DFT results

| Crystal | Case | Functional | Remark | Result |
|---|---|---|---|---|
| amorphous GeSe2 | one CH4 molecule, at one cell's bottleneck, centred 1.84 Å from the nearest atom of the undisturbed glass, closest contact H to Se 2.52 Å, at the transition state | r2SCAN+rVV10 | a learned potential made the glass; the gas only turns or shifts at the saddle; the barrier is only a lower bound for its path; a lower path may be missing | highest harmonic frequency of the guest (host atoms fixed) 3190 1/cm; 2nd highest guest harmonic frequency in the frozen-host approximation 3160 1/cm; 3rd highest harmonic frequency from the guest-only partial Hessian 3140 1/cm; 4th highest harmonic vibrational wavenumber of the guest in the rigid glass 3010 1/cm; 5th highest harmonic vibrational wavenumber of the guest in the rigid glass 1530 1/cm; 6th highest harmonic vibrational wavenumber of the guest in the rigid glass 1520 1/cm |
| non-crystalline GeS2 | one CO2 molecule, at one cell's bottleneck, in a ring of 10 Ge and 10 S atoms, centred 2.76 Å from the nearest atom of the undisturbed glass, closest contact O to S 2.96 Å, at the transition state | r2SCAN+rVV10 | a learned potential made the glass | 7th highest harmonic vibrational wavenumber of the guest in the rigid glass 110 1/cm; 8th highest harmonic vibrational wavenumber of the guest in the rigid glass 60 1/cm |